Compound  Space group  Case  Theory  Remark  net spin moment [μB/atom]
GeMn2F6  P-31m  -  HLE17  -  1.11
RbTlRuF6  F-43m  lattice fixed to that of KTlRuF6  SOGGA11  -  0.22
NbMoIr2Co4  Amm2  -  r2SCAN meta-GGA  -  0.40
Na6CuS4  P6_3mc  -  r2SCAN meta-GGA  -  0.09
BaLa2FeO6  R-3  -  rSCAN  -  0.20
CeBiTe  P4/nmm  lattice fixed to that of LaBiTe  PBEsol+U+SOC  -  0.24
Ca2AlCrF10  P-1  under 6 GPa pressure  r2SCAN meta-GGA  -  0.21
WTi5Al2  P-4m2  -  BEEF-vdW  -  0.15
LaTi2BiO6  I4mm  -  r2SCAN meta-GGA  doubtful: two programs disagree under PBEsol  0.14
MoPF6  R-3  -  WC  -  0.38
La2VNiO6  R-3  +1% biaxial strain in the (0001) plane, other dimensions held  DFT (PBEsol)  not the ground state  0.23
CrSCl  Pmmn  +1% equibiaxial strain in (001)  rev-vdW-DF2  -  1.00
Ni12AlAgCu2  P-1  +3% equibiaxial strain in (010)  DFT (PBEsol)  -  0.30
FeCo2Rh  I-4m2  -  HSE06 hybrid DFT  doubtful: it relaxed to a cell whose proportions differ from the given one's by over 8%  2.04
LaGdGeN2O2  P3m1  -  PBEsol+SOC  -  0.99
Mn4GaGe3  R3  -  mBEEF  -  1.32